marcasite-type NiSe2 (Pnnm) by WC → electronic DOS in a window of about ±0.2 eV centered on the Fermi energy 0.599 states/eV per atom
tetragonal intermetallic YAg₅Al₂ (I4/mmm) by r²SCAN → electronic DOS in a window of about ±0.2 eV centered on the Fermi energy 0.311 states/eV per atom
PbGeSi (P-3m1), -2.4% biaxial strain in the (0001) plane by GGA-PBEsol → electronic DOS in a window of about ±0.2 eV centered on the Fermi energy 0.409 states/eV per atom, average in-plane stress (σxx + σyy)/2 (tensile > 0) 0.841 GPa
monoclinic Nb₂SnS₆ (niobium tin sulfide) (C2/m) by r2SCAN-L → electronic DOS in a window of about ±0.2 eV centered on the Fermi energy 0.457 states/eV per atom
orthorhombic intermetallic V₂W₃Sn (Cmmm) by PBEsol+SOC → electronic DOS in a window of about ±0.2 eV centered on the Fermi energy 0.618 states/eV per atom
cubic intermetallic FeIr₃ (Pm3̄m) by vdW-DF → electronic DOS in a window of about ±0.2 eV centered on the Fermi energy 1.120 states/eV per atom, mean magnitude of the group velocity on the Fermi surface 3.407 10⁵ m/s, spin polarization P close to the Fermi level 31.29 %, highest spin moment of any atom 2.988 Bohr magnetons
tetragonal Sc₂Sb (scandium antimonide) (P4/nmm) by r²SCAN → electronic DOS in a window of about ±0.2 eV centered on the Fermi energy 0.851 states/eV per atom
trigonal intermetallic NbV₅ (P3̄m1) by rSCAN → electronic DOS in a window of about ±0.2 eV centered on the Fermi energy 1.553 states/eV per atom
monoclinic ordered Sn₀.₅Ge₀.₅Pb₂ (Cm), at 4 GPa by r2SCAN+D3(BJ) → electronic DOS in a window of about ±0.2 eV centered on the Fermi energy 0.160 states/eV per atom
trigonal Sc₃TiSn₂N₂ (scandium titanium tin nitride) (P3m1) by r2SCAN+D3(BJ)-ATM → electronic DOS in a window of about ±0.2 eV centered on the Fermi energy 0.379 states/eV per atom
Lu6MnAs2 (P-62m) by r²SCAN → electronic DOS in a window of about ±0.2 eV centered on the Fermi energy 0.510 states/eV per atom, spin polarization P close to the Fermi level -21.87 %, highest spin moment of any atom 3.243 Bohr magnetons
rhombohedral intermetallic Ag₃Ru₄ (R3̄m), +2% biaxial strain in the (0001) plane by TM → electronic DOS in a window of about ±0.2 eV centered on the Fermi energy 0.997 states/eV per atom
trigonal Lu₃TiSn₂N₂ (lutetium titanium tin nitride) (P3m1) by GGA-PBEsol → electronic DOS in a window of about ±0.2 eV centered on the Fermi energy 0.405 states/eV per atom, arithmetic mean of the Voigt and Reuss shear moduli 75.89 GPa, Young's modulus (Voigt–Reuss–Hill average) 188.0 GPa, second-order elastic constant C11 215.2 GPa, second-order elastic constant C12 70.35 GPa, second-order elastic constant C13 69.24 GPa
tetragonal Sc₆In₂ON (P4/mmm) by WC → electronic DOS in a window of about ±0.2 eV centered on the Fermi energy 0.576 states/eV per atom
hexagonal intermetallic MoRuAl (P6̄m2) by OFR2 → electronic DOS in a window of about ±0.2 eV centered on the Fermi energy 0.661 states/eV per atom, mean magnitude of the group velocity on the Fermi surface 4.820 10⁵ m/s
tetragonal ordered TiCuGe₀.₅Si₀.₅Sb (P4̄m2) by WC → electronic DOS in a window of about ±0.2 eV centered on the Fermi energy 0.342 states/eV per atom